Computed values

At the r2SCAN+rVV10 level, a free-standing (011) film of 8 cation layers cut from polar orthorhombic (Pca21) ZrO2 (polar axis c, with 3 H2O taken up on each face per 38 Å² cell) (remark: not checked against measurements) shows a polymorph energy of the bulk from which the slab was cut, measured from the monoclinic (P21/c) bulk of 34.8 meV per cation.
According to PBEsol on r2SCAN+rVV10 geometries, a free-standing (112) film of 3 cation layers cut from tetragonal (P42/nmc) HfO2 (indexed on a 3.6 × 3.6 × 5.2 Å cell, bare, held to its symmetry) (remark: not checked against measurements) has a polymorph energy of the bulk from which the slab was cut, measured from the monoclinic (P21/c) bulk of 134.8 meV per cation.